Calculated properties

Al1 Ga2 Pt1 (Cmcm)
functional: r2SCAN
reflectance at 450 nm: 61 %
reflectance at 550 nm: 58 %
reflectance at 633 nm: 59 %
reflectance at 650 nm: 59 %

Rh1 Sn3 Sr1 (I4mm)
functional: r2SCAN
reflectance at 450 nm: 53 %
reflectance at 550 nm: 50 %
reflectance at 633 nm: 51 %
reflectance at 650 nm: 52 %

Ba3 Ga2 Ge4 In2 (P-3m1)
functional: r2SCAN
reflectance at 450 nm: 44 %
reflectance at 550 nm: 43 %
reflectance at 633 nm: 42 %
reflectance at 650 nm: 43 %

anti-ThCr2Si2-type La2BiO2
functional: r2SCAN
reflectance at 450 nm: 20 %
reflectance at 550 nm: 11 %
reflectance at 633 nm: 40 %
reflectance at 650 nm: 50 %

Ag1 Al2 Sc3 (P4/mmm)
functional: r2SCAN
reflectance at 450 nm: 50 %
reflectance at 550 nm: 58 %
reflectance at 633 nm: 59 %
reflectance at 650 nm: 59 %

BiScNbO6 (P42nm)
functional: r2SCAN
reflectance at 450 nm: 18 %
reflectance at 550 nm: 20 %
reflectance at 633 nm: 23 %
reflectance at 650 nm: 22 %

Al11 Ca1 Nb1 (C2/m)
functional: r2SCAN
reflectance at 450 nm: 69 %
reflectance at 550 nm: 69 %
reflectance at 633 nm: 70 %
reflectance at 650 nm: 70 %

Ag1 Mg6 Sc1 (P-6m2)
functional: r2SCAN
reflectance at 450 nm: 69 %
reflectance at 550 nm: 71 %
reflectance at 633 nm: 71 %
reflectance at 650 nm: 72 %

Fe1 Hf1 (Pm-3m)
functional: r2SCAN
reflectance at 450 nm: 51 %
reflectance at 550 nm: 46 %
reflectance at 633 nm: 50 %
reflectance at 650 nm: 50 %

Al20 Er1 V2 (Fd-3m)
functional: r2SCAN
reflectance at 450 nm: 64 %
reflectance at 550 nm: 66 %
reflectance at 633 nm: 68 %
reflectance at 650 nm: 69 %

C1 N1 Ti3 Zn1 (P-3m1)
functional: r2SCAN
reflectance at 450 nm: 52 %
reflectance at 550 nm: 49 %
reflectance at 633 nm: 50 %
reflectance at 650 nm: 50 %

Ba2 O5 Ti2 (Pmmm)
functional: r²SCAN+U
reflectance at 450 nm: 16 %
reflectance at 550 nm: 15 %
reflectance at 633 nm: 12 %
reflectance at 650 nm: 12 %

ScZrPd4Ga2 (P-6m2)
functional: r2SCAN
reflectance at 450 nm: 49 %
reflectance at 550 nm: 40 %
reflectance at 633 nm: 35 %
reflectance at 650 nm: 38 %

Ti1 V5 W4 (P4/mmm)
functional: r2SCAN
reflectance at 450 nm: 53 %
reflectance at 550 nm: 54 %
reflectance at 633 nm: 54 %
reflectance at 650 nm: 54 %

In2 Ir3 Sn2 (C2/m)
functional: r2SCAN
reflectance at 450 nm: 45 %
reflectance at 550 nm: 49 %
reflectance at 633 nm: 53 %
reflectance at 650 nm: 54 %

Ca10 Ge3 Pt7 (P63/mcm)
functional: r2SCAN
reflectance at 450 nm: 37 %
reflectance at 550 nm: 54 %
reflectance at 633 nm: 58 %
reflectance at 650 nm: 58 %

Fe2 Ta1 Zr1 (P4/mmm)
functional: r2SCAN
reflectance at 450 nm: 54 %
reflectance at 550 nm: 53 %
reflectance at 633 nm: 57 %
reflectance at 650 nm: 56 %

Y2ScAgN (P4/mmm)
functional: r2SCAN
reflectance at 450 nm: 38 %
reflectance at 550 nm: 43 %
reflectance at 633 nm: 34 %
reflectance at 650 nm: 33 %

C18 Sr1 (P-62m)
functional: r²SCAN+rVV10
reflectance at 450 nm: 14 %
reflectance at 550 nm: 18 %
reflectance at 633 nm: 31 %
reflectance at 650 nm: 33 %

Tl2Ag2Se3S (C2)
functional: r²SCAN+rVV10
reflectance at 450 nm: 26 %
reflectance at 550 nm: 31 %
reflectance at 633 nm: 32 %
reflectance at 650 nm: 33 %

Au1 P3 (Pmmn)
functional: r2SCAN
reflectance at 450 nm: 45 %
reflectance at 550 nm: 41 %
reflectance at 633 nm: 39 %
reflectance at 650 nm: 38 %

Ag1 Ga6 Mg5 (Immm)
functional: r2SCAN
reflectance at 450 nm: 76 %
reflectance at 550 nm: 75 %
reflectance at 633 nm: 69 %
reflectance at 650 nm: 68 %

Au6 Mg1 Zn8 (R-3)
functional: r2SCAN
reflectance at 450 nm: 63 %
reflectance at 550 nm: 59 %
reflectance at 633 nm: 59 %
reflectance at 650 nm: 60 %

Ag3 Ba2 In1 (Cm)
functional: r2SCAN
reflectance at 450 nm: 50 %
reflectance at 550 nm: 58 %
reflectance at 633 nm: 60 %
reflectance at 650 nm: 59 %

Al4 Au3 Ca2 Sn1 (P-4m2)
functional: r2SCAN
reflectance at 450 nm: 53 %
reflectance at 550 nm: 56 %
reflectance at 633 nm: 55 %
reflectance at 650 nm: 54 %

Sr2Zn6Si3 (P-62m)
functional: r2SCAN
reflectance at 450 nm: 57 %
reflectance at 550 nm: 52 %
reflectance at 633 nm: 48 %
reflectance at 650 nm: 47 %

BaZnGa2Si (Imm2)
functional: r2SCAN
reflectance at 450 nm: 61 %
reflectance at 550 nm: 54 %
reflectance at 633 nm: 52 %
reflectance at 650 nm: 52 %

Ag1 Ca1 Mg1 (P-62m)
functional: r2SCAN
reflectance at 450 nm: 70 %
reflectance at 550 nm: 74 %
reflectance at 633 nm: 82 %
reflectance at 650 nm: 83 %

Sc3IrGa3Ge2 (P-62m)
functional: r2SCAN
reflectance at 450 nm: 52 %
reflectance at 550 nm: 49 %
reflectance at 633 nm: 50 %
reflectance at 650 nm: 49 %

Au1 Cu9 Pt2 (P4/mmm)
functional: r2SCAN
reflectance at 450 nm: 59 %
reflectance at 550 nm: 63 %
reflectance at 633 nm: 68 %
reflectance at 650 nm: 69 %

YNi2RhGa4 (R-3m)
functional: r2SCAN
reflectance at 450 nm: 48 %
reflectance at 550 nm: 48 %
reflectance at 633 nm: 51 %
reflectance at 650 nm: 52 %

ScPdAl (Pnma)
functional: r2SCAN
reflectance at 450 nm: 51 %
reflectance at 550 nm: 58 %
reflectance at 633 nm: 58 %
reflectance at 650 nm: 58 %